Simulation summary

r2SCAN run on SrCdGe in Pnma finished: enthalpy of formation = -0.6 eV/atom
Boltzmann equation in r2SCAN+rVV10 run on ZnSiAsP in I212121 finished: relative coherence contribution to the lattice thermal conductivity at 300 K (BTE, r2SCAN) = 0.39 %, κph anisotropy ratio (max/min, 300 K, r2SCAN-BTE) = 1.09, lattice thermal conductivity along the least conductive direction at 300 K (BTE, r2SCAN) = 19.70 W m-1 K-1, mean ratio of phonon line width to phonon frequency at 300 K (DFT-BTE, r2SCAN) = 0.71 %, r²SCAN+rVV10 κl,avg at T = 300 K = 20.63 W m-1 K-1
r2SCAN run on cubic BaTiO3 in Pm-3m finished: density = 6.08 g/cm³, energy relative to competing phases = 9 meV per atom, cohesive energy Ec = 6.45 eV/atom; vs expt.: density 6.014 g/cm³ (cubic, X-ray density, powder XRD Rietveld)
r2SCAN+U, with PBEsol+U's ε∞ run on Gd4Mo4O11 in Pbam finished: εs = 16
r2SCAN run on Nb5Ge3B(0001) surface in P63/mcm finished: E_vac − EF = 3.6 eV
r2SCAN with the coupling to phonons run on rock-salt YSe in Fm-3m finished: electronic heat capacity coefficient calculated with r2SCAN, after any correction for spin-orbit interaction = 4.60 mJ/(mol K²)
r2SCAN run on SrIrAs2(111) surface in Cmcm finished: E_vac − EF = 4.0 eV
r2SCAN+rVV10 run on NaAgPdSe2 in Cmc21 finished: density = 6.44 g/cm³, energy relative to competing phases = 25 meV per atom, cohesive energy Ec = 3.40 eV/atom
r2SCAN+rVV10 run on CsIOF4 in Pnma finished: rigidity modulus = 7 GPa, modulus of elasticity in tension = 20 GPa
G0W0@r2SCAN, with spin-orbit coupling where it matters, at 300 K run on In4Te3 in Pnnm finished: n-type DOS effective mass md* at the G₀W₀ level = 0.23 mₑ
PBEsol run on half-Heusler MgPdSb(100) surface in F-43m finished: E_vac − EF = 4.3 eV
HSE06 run on double perovskite Ca2AlNbO6 finished: total magnetic moment per atom = 0.0 Bohr magnetons per atom
r2SCAN+rVV10 run on P4O7S(1-11) surface in P-1 finished: surface energy = 0.1 J/m^2
Boltzmann equation in the hybrid HSE06 run on normal spinel MgAl2O4, temperature: 300 finished: orientationally averaged κph at T = 300 K from the BTE with HSE06 force constants = 36.05 W m-1 K-1, lattice thermal conductivity along the least conductive direction at 300 K (BTE, HSE06) = 36.05 W m-1 K-1, κL,max/κL,min at 300 K (HSE06, BTE) = 1.00, average fractional linewidth Γ/ω at T = 300 K from the HSE06 phonon BTE = 0.79 %, coherence (tunnelling) conductivity normalised to total κL at 300 K (HSE06 + BTE) = 3.47 %; vs expt.: thermal conductivity 0.15 W/(cm K) (spinel, single crystal, 298 K)
PBEsol run on NiSn2 in Fm-3m finished: bulk modulus B = 96 GPa
HSE06 run on PbHo2O2 in I4/mmm finished: density = 9.31 g/cm³, energy relative to competing phases = -37 meV per atom